DFT results

C + Ge system (two neutral atoms in free space), lowest-energy state found, classical scattering from the repulsive branch, as a function of c.m. collision energy
functional: scalar-relativistic MP2
remark: not checked against measurements
momentum-transfer cross section (at 100 eV): 2.14 Å²
momentum-transfer cross section (at 300 eV): 1.18 Å²
momentum-transfer cross section (at 1000 eV): 0.558 Å²
momentum-transfer cross section (at 3000 eV): 0.234 Å²

F impurity at an interstitial site in the Σ75 asymmetric GB of fcc Cu, θ = 52.2°, (3 4̄ 0)/(2 1̄1 10), site 45 of 62, sorted from most to least stable with an ML potential, 1.04 solute atoms nm⁻²
functional: r²SCAN + Landauer transport
remark: this method missed its lab check on pure metals' clean boundaries; the solute changed the boundary's structure
specific resistance added to the clean boundary's: 0.118 fΩ m²
specific resistance: 0.313 fΩ m²
mean electron reflection probability: 26.8 %
Landauer conductance per area: 0.8550 ×10¹⁵ S/m²

TiCl₄ on TiN(111) with the next N layer replaced by a full layer of F, non-dissociative adsorption, θ = 1.08 nm⁻²
functional: r²SCAN+rVV10
remark: an idealized termination
deformation energy of the surface: 0.00 eV
deformation energy of the adsorbate: 0.00 eV
interaction energy of the deformed adsorbate and surface: -0.42 eV
nonlocal dispersion term of the adsorption energy: -0.33 eV
zero-point energy change on adsorption: 0.01 eV
highest harmonic wavenumber of the adsorbate: 499 cm-1

polar orthorhombic (Pca21) HfO2 with Mg on 3.12% of the cation sites and compensating vacancies on 1.56% of the O sites, (111) film at -3% biaxial strain, one quasi-random Hf31MgO63 cell, uniform polarization reversal with oxygen crossing the cation planes, through Pbcm
functional: GGA-PBEsol
remark: not checked against measurements
switching barrier: 138.9 meV per formula unit
energy of the reversed state relative to the start, with the dopants left in place: 1.0 meV per formula unit
spontaneous polarization (half the charge switched along c): 65.3 μC/cm²

the reaction Mo((CH3)3CNH)N* + H* → MoN* + (CH3)3CNH2* on Mo/N-terminated β-Mo2N(001)
functional: RPBE//rev-vdW-DF2
remark: this method puts whole depositions too far uphill
reaction energy (each species adsorbed separately): 0.78 eV

polar orthorhombic (Pca21) Hf₀.₅Zr₀.₅O₂ with B on 12.5% of the cation sites and compensating vacancies on 3.12% of the O sites, unstressed, disorder represented by a single Hf₁₄Zr₁₄B₄O₆₂ quasirandom cell
functional: r2SCAN meta-GGA
remark: not checked against measurements
Hill bulk modulus: 163 GPa
Hill shear modulus: 77 GPa

CoSi2 (Fm-3m), free-standing 3.07 nm thick (111) film, 30 atomic layers, both faces Si-terminated and cut 0.77 Å above the next Co layer, with 8.2 H atoms/nm² adsorbed in an ordered layer on the top face, 300 K, current along [10-1]
functional: RPBE on rescaled r²SCAN geometries
remark: not checked against measurements
ballistic conductance per width: 27.2 G₀/nm
ballistic conductance per cross-sectional area: 0.678 ×10¹⁵ S/m²
ratio to the bulk's ballistic conductance per area: 0.866
ratio to the bulk's conductivity (at the same constant relaxation time): 0.716
ratio to the clean film's ballistic conductance (along the same crystal direction): 0.925

low-density a-InGaZnO₄ model with ρ = 4.75 g·cm⁻³, In atom (bonded to 6 O; 2.53 Å from the defect) at interstitial H (charge -1; as a hydroxyl; nearest metals Zn at 2.4 Å, In at 2.5 Å, Zn at 2.5 Å, Zn at 2.9 Å and Ga at 3.1 Å)
functional: HSE06 on r²SCAN geometries
remark: such values missed their lab check, which had only other elements; a learned potential made the glass; metals trap two of the electrons, and in HSE06 such forms are almost never as stable as charge +1
quadrupole coupling C_Q of ¹¹⁵In: -121 MHz

superlattice of alternating rutile TiO₂ and SiO₂ layers in the (100) orientation, periodic 5/1 stack of cation planes, vanishing stress tensor, sp. gr. P2/m
functional: r²SCAN+rVV10
remark: not checked against measurements
mean bond length of Ti: 1.945 Å
shortest bond of Ti: 1.900 Å
effective coordination number of Ti: 5.9
largest displacement of Ti from its ideal site: 0.15 Å
mean bond length of Si: 1.816 Å
shortest bond of Si: 1.755 Å

polar orthorhombic (Pca21) Hf0.5Zr0.5O2 with Y on 6.25% of the cation sites and compensating vacancies on 1.56% of the O sites, clamped to the polar phase's (001) plane at +1% biaxial strain, in its own lowest orientation, one quasi-random Hf15Zr15Y2O63 cell
functional: r²SCAN+rVV10
remark: not checked against measurements
shortest edge of the pseudocubic cell: 5.031 Å
middle edge of the pseudocubic cell: 5.105 Å
longest edge of the pseudocubic cell: 5.315 Å

breakdown of CHCHC(O)CHCHCCH already adsorbed on molybdenum (110) into CHCHC(O)CHCHC* and CH*
functional: harmonic transition-state theory on optB88-vdW//rev-vdW-DF2
remark: the same calculation in rev-vdW-DF2 missed its lab check on barriers
log10 of the forward rate constant in s⁻¹ (200 °C): 6.1
log10 of the forward rate constant in s⁻¹ (300 °C): 7.3
log10 of the forward rate constant in s⁻¹ (400 °C): 8.2
log10 of the backward rate constant in s⁻¹ (300 °C, per site at unit coverages): 2.1

the aqueous cleavage of the Ge-Ge bond of Ge(GeH3)(SiH3)(OH)-GeH3 (a cluster model of SiGe) by HF, 3 further explicit waters, etchant at 1 mol/L, direct path with no adduct
functional: ωB97M-V/C-PCM//B3LYP-D4
remark: this method missed its lab check
Gibbs energy of the reactant complex relative to the separated reactants (25 °C): 23.7 kJ/mol
Gibbs energy of the transition state relative to the separated reactants (Ge-F forms, Ge-Ge breaks and 2 H transfers, 25 °C): 141.3 kJ/mol
Gibbs energy of the product complex relative to the separated reactants (25 °C): 13.5 kJ/mol

bixbyite scandia, V_O-V_O complex, ground-state structure at each charge state q
functional: r2SCAN meta-GGA
remark: the supercell may bias an open shell's anisotropy; not checked against measurements
slope of the formation energy with tensile biaxial strain in the (001) plane (charge +1, Fermi level at the valence band top, minimum over orientations): -16 meV/%
slope of the formation energy with tensile biaxial strain in the (001) plane (charge +1, Fermi level at the valence band top, maximum over orientations): -5 meV/%
slope of the formation energy with tensile strain under uniaxial stress along [110] (charge +1, Fermi level at the valence band top, minimum over orientations): -34 meV/%
slope of the formation energy with tensile strain under uniaxial stress along [110] (charge +1, Fermi level at the valence band top, maximum over orientations): 30 meV/%

monoclinic HfO2 (P21/c), interstitial Cu, charge 0, spin 1/2, about C1 symmetry, nucleus: Cu with 4 O at 1.95 to 2.37 Å and 4 Hf at 2.57 to 2.74 Å, part of the defect and with the most spin
functional: DD-PBE0 on HSE06 geometries
remark: transition-metal guests' couplings missed their lab check; this charge is never the stable one
isotropic ⁶³Cu hyperfine coupling a: 1995 MHz
axial ⁶³Cu hyperfine coupling b (A∥ = a + 2b): 41.1 MHz

clean RuAl(110) surface, surface Al atom (bonded to 6 Ru and 3 Al, and to O of the adsorbate; 0.1 Å above the adsorbate-free surface's top heavy atom) beside intact adsorbed COS, surface coverage 1.00 nm⁻²
functional: PBEsol ΔSCF on r²SCAN+rVV10 geometries
remark: its lab check passed, but had no case like this; its calibration, in a metal, may not carry over; at best metastable, as a reacted form is lower
core-level Al 2p3/2 binding energy (from the Fermi level, calibrated to one measured line): 72.43 eV

LaPtAl (Pnma, orthorhombic), relaxed using the r2SCAN functional, b the shortest axis and c the longest
functional: r2SCAN meta-GGA
mean Fermi velocity: 4.16 ×10⁵ m/s